Simulation summary

| crystal | symmetry | system | functional | remark | result |
|---|---|---|---|---|---|
| Mo(110): cyclo[CH(CH3)CH2CH2CH2CH2CH2]* → cyclo[C(CH3)CH2CH2CH2CH2CH2]* + H* | - | - | harmonic transition-state theory on optB88-vdW//rev-vdW-DF2 | the same calculation in rev-vdW-DF2 missed its lab check on barriers | log10 kf(200 °C) in s⁻¹ 3.2; log10 kf(300 °C) in s⁻¹ 4.8; log10 kf(400 °C) in s⁻¹ 5.9; log10 of the reverse reaction rate per site in s⁻¹ at unit coverages and 300 °C 5.4; log10 of the reactive sticking probability at 300 °C -4.0 |
| non-crystalline SiO2 with 4.1 surface OH groups per square nanometer | - | reaction O-H* + WCl5 → O-WCl4* + HCl, 1.45 nm² supercell, gas pressure 10 Pa | transition-state theory on optB88-vdW//r2SCAN+rVV10 | r2SCAN+rVV10 missed its lab check on sticking probabilities; a lower path may exist; one patch of a glass that a learned potential made; the saddle may be that of another motion; the slab has a lower form | lg(r_net / s⁻¹) per site, competing pathways excluded, T = 150 °C 4.1; lg(r_net / s⁻¹) per site, competing pathways excluded, T = 250 °C 4.0; lg(r_net / s⁻¹) per site, competing pathways excluded, T = 350 °C 3.6; lg(r_net / s⁻¹) per site, competing pathways excluded, T = 450 °C 3.1 |
| pristine surface of amorphous InGaZnO4 | - | Cl atom (bonded to Ga of the surface) of reacted BCl3 (split into BCl2 (on O and Zn) and Cl (on Ga)), surface coverage 0.86 nm⁻² | r2SCAN ΔSCF on r2SCAN+rVV10 geometries | its lab check passed, but had no case like this; one small patch, and a learned potential made the glass; other products may be lower | Cl 2p3/2 binding energy (referenced to the vacuum level of the adsorbate-free surface, calibrated to one measured line) 204.75 eV |
| Si3N4 (amorphous, 4.3 NH2 + 4.3 NH per nm²) | - | surface N atom (bonded to 3 Si; 3.2 Å below the surface's top heavy atom) | PBEsol ΔSCF on r2SCAN+rVV10 geometries | its lab check passed, but had no case like this; one small patch, and a learned potential made the glass; the surface is metastable, as it has a lower form | nitrogen 1s ionisation energy referred to the vacuum level and calibrated against one measured line 400.62 eV |
| gas-phase reaction AlF2 → AlF + F | - | - | ωB97M(2)//PBE0-D3(BJ) | not checked against measurements | bond dissociation enthalpy (BDE) at 298 K 429.6 kJ/mol |
| otherwise H-terminated Si(001)-2×1 | - | band of the Ge-Si stretch of SiH3 bonded to Ge (one mode per cell) at the reacting site after the step SiH4(g) → SiH3* + H* (at the two atoms of one dimer (bare Ge and bare Ge)), A_cell = 2.4 nm² | r2SCAN+rVV10 | the product may have lower forms | d_avg of the bonds involved in the stretching mode 2.370 Å; Cartesian harmonic force constant k coupling the two atoms along their bond 8.7 eV/Å² |
| reaction 4/3 AlH3(N(CH3)3)(g) + RuCl4(g) → Ru(s) + 4/3 AlCl3(g) + 4/3 N(CH3)3(g) + 2 H2(g) | - | - | ωB97M-V with measured sublimation enthalpies | this method missed its lab check | ΔH_rxn(298 K) -6.99 eV |
| parallel bilayer of H-WTe2 on H-MoTe2 in AbA CaC stacking | - | bottom-up stacking notation, uppercase anions, strained into a commensurate 1×1 cell | optB86b-vdW | not checked against measurements | calculated energy gap 1.0 eV |
| 4H-CSi | P63mc | interstitial B, 4H polytype, charge 0, spin 1/2, about Cs symmetry, nucleus: Si with 3 C at 1.86 to 1.87 Å and 1 B at 1.87 Å, 2.88 Å from the atom with the most spin | PBEsol on HSE06 geometries | this charge is never the stable one | local spin population from Voronoi analysis 0.060 electrons |
| N/Rh(211) adlayer system with atomic N | - | lateral cell area: 1.07 nm² | r2SCAN+rVV10//rev-vdW-DF2 | the surface itself rearranges; at best metastable in rev-vdW-DF2; the slab's lower magnetic state isn't used | integral formation energy per adsorbate at 16.9 nm⁻², referred to gaseous N2 0.51 eV |
| alpha-Al2O3 | R-3c | Zr on Al's site, charge -1, spin 1, about C3 symmetry, nucleus: O with 3 Al at 1.81 to 1.97 Å and 1 Zr at 2.23 Å, 2.23 Å from the atom with the most spin, mean of 3 alike | HSE06 | - | ¹⁷O HFC principal value Aii (lowest in magnitude) 0.11 MHz; oxygen-17 hyperfine interaction tensor eigenvalue with the middle absolute value -1.54 MHz; oxygen-17 hyperfine interaction tensor eigenvalue farthest from zero -3.85 MHz; core contribution to the ¹⁷O Fermi contact term 0.49 MHz |
| BN | F-43m | Al migration by the vacancy mechanism, path: the lowest for long-range travel, on B's site, paired with a vacancy of B, charge -3 | r2SCAN | a rival form or path lies close; not checked against measurements | minimum eigenvalue of ΔPij = Pij(saddle) − ⟨Pij(ground state)⟩, averaged over orientations, P being the elastic dipole tensor (positive for expansion) -7.9 eV; ΔP2 (ΔP1 ≤ ΔP2 ≤ ΔP3), principal values of the saddle-point elastic dipole minus the orientation-averaged ground-state dipole, positive = expansive -4.5 eV; largest eigenvalue of ΔPij = Pij(saddle) − ⟨Pij(ground state)⟩ averaged over orientations (positive for lattice expansion) 14.8 eV |
| non-crystalline TiO2 with 4.1 surface OH groups per square nanometer | - | reaction Ru(tmm)(CO)3 → Ru(tmm)(CO)2* + CO (Ru(tmm)(CO)3 = tricarbonyl(trimethylenemethane)ruthenium), slab cell with a surface area of 1.46 nm² | HSE06-D3(BJ)//r2SCAN+rVV10 | not checked against measurements; one patch of a glass that a learned potential made | ΔE_rxn (separated reactants → adsorbed products) 0.32 eV; reaction energy from the separated reactants to the separated products 0.64 eV; reaction energy between isolated reactants and isolated products, surface annealed 0.58 eV; by-product desorption energy 0.31 eV |
| an intermediate of the gas-phase abstraction MoO2Br2 + SiH3 → MoO2Br + SiH3Br | - | doublet, with both the old and the new bonds, off the path | ωB97X-D3(BJ) | - | entropy difference ΔS vs. free reactants (298 K, 1 bar) -138.2 J/(mol K); sum of Hirshfeld charges on the atoms of the first reactant -0.20 e; net spin population on the first reactant fragment 0.97 |
| clean W(110) | - | reaction [C2H3O2]* + Hf(NMe2)4 → NMe2* + [C2H3O2]Hf(NMe2)3* (Hf(NMe2)4 = tetrakis(dimethylamido)hafnium) at a full inhibitor layer of acetic acid (bound by AcOH → C2H3O2* + ½ H2; 7.4 per nm²), less one molecule per cell,, slab cell with a surface area of 1.48 nm² | r2SCAN+rVV10 | not checked against measurements; from a constrained structure, not a true saddle | TS energy relative to separated reactants 4.46 eV; reaction barrier from the adsorbed state 5.00 eV |
| vacuum-separated Hf0.5Zr0.5O2 (-101) slab containing 8 cation layers and constructed from the monoclinic structure (space group P21/c) | - | 3 HCl adsorbed on each side of the slab per 35 Å² cell, alternating Hf and Zr cation planes | LDA on r2SCAN+rVV10 geometries | not checked against measurements | surface formation energy (mean of both faces, relative to the crystal and free HCl at 0 K) -0.6 J m⁻²; total energy referenced to the bulk monoclinic (P21/c) crystal and isolated HCl molecules at T = 0 K -166.3 meV per cation; ΔE per adsorbed HCl with respect to the clean film (negative when adsorption is favored) -1.594 eV |
| neodymium-doped tetragonal HfO2 (space group P42/nmc) with Nd on 6.25% of its cation sites and compensating vacancies on 1.56% of its O sites | - | unstressed, disorder represented by a single Hf30Nd2O63 quasirandom cell | HSE06 | not checked against measurements; the tetragonal cell is distorted, and is tetragonal only on average | orientationally averaged ε∞ 4.41 |
| zeta-Nb2O5 | - | Ge-on-Nb substitution, Δμi = 0 for all elements, relative to the elemental phases | HSE06 | a hybrid suits this metal reservoir poorly; not checked against measurements | formation energy for EF in the middle of the band gap 5.59 eV; lowest-formation-energy charge state at midgap -1 e; E_form at the VBM (q = +1) 5.53 eV; E_form at the VBM (q = 0) 6.52 eV; E_form at the VBM (q = -1) 7.68 eV |
| monoclinic HfO2 | - | Gd-on-Hf substitution, Δμi = 0 for all elements, relative to the elemental phases | HSE06 | a hybrid suits this metal reservoir poorly; the guest's 4f shell is frozen; not checked against measurements | formation energy for EF in the middle of the band gap 1.41 eV; lowest-formation-energy charge state at midgap -1 e; E_form at the VBM (q = +1) 2.67 eV; E_form at the VBM (q = -1) 4.25 eV |
| gas-phase DEA reaction SbO2 + e⁻ → SbO + O⁻ | - | - | B2GP-PLYP-D3(BJ)//ωB97X-D3(BJ) | not checked against measurements | thermochemical threshold at 0 K 1.51 eV |
| a single Cu adatom at a B step (with a triangular microfacet), with Mn in every second site of its edge, of Cu(111) | - | - | transition-state theory on RPBE with PBEsol's prefactor | the same calculation in r2SCAN+rVV10 missed its lab check on barriers; the added element's arrangement is assumed | terrace hopping rate per path at 25 °C 7.1e+10 s⁻¹ |
| the gas-phase dissociative ionization e⁻ + MoH2Cl2 → MoHCl2⁺ + H + 2 e⁻ | - | - | PBE0-D3(BJ)//ωB97X-D3(BJ) | not checked against measurements | thermochemical threshold at 0 K 11.18 eV |
| ligand substitution reaction [Ga(NH3)3(H2O)3]³⁺ + NH3 → [Ga(NH3)4(H2O)2]³⁺ + H2O in water | - | - | PBE0-D3(BJ)/SMD//B3LYP-D4 with no outer waters | the same calculation in ωB97M-V/SMD missed its lab check; the method's mean absolute error on like measurements is 8.8 log units | common logarithm of the equilibrium binding constant at 25 °C 7.2 |
| gaseous CoI(CO)3⁻ | - | doublet, anion of: tricarbonyliodocobalt | ωB97X-D3(BJ) | - | interatomic distance d(Co-I) 2.577 Å; center-to-ligand d_min(Co–C) 1.794 Å; max. central atom-ligand distance d(Co-C) 1.816 Å; smallest carbon–cobalt–carbon angle 101 °; max. bond angle C-Co-C 120 °; smallest C–Co–I bond angle 110 ° |